Computed values

Formula & System & Functional & Remark & Reaction threshold energy from thermochemistry at 0 K [eV] \\
\hline
the gas-phase dissociative electron attachment e⁻ + C2H5Cl → C2H5 + Cl⁻ & parent molecule: chloroethane & B2GP-PLYP-D3(BJ)//ωB97X-D3(BJ) & not checked against measurements & -0.03 \\
the gas-phase ion-pair formation e⁻ + SiBr(NMe2) → Si(NMe2)⁺ + Br⁻ + e⁻ & - & B2GP-PLYP-D3(BJ)//ωB97X-D3(BJ) & not checked against measurements & 6.89 \\
gas-phase ion-pair formation e⁻ + Ge(OH)(acac) → Ge(acac)⁺ + OH⁻ + e⁻ & acac: acetylacetonato & r2SCAN-D4//ωB97X-D3(BJ) & not checked against measurements & 8.25 \\
the gas-phase dissociative electron attachment e⁻ + CuCl(PF3) → CuCl⁻ + PF3 & - & PBE0-D3(BJ)//ωB97X-D3(BJ) & not checked against measurements & 0.22 \\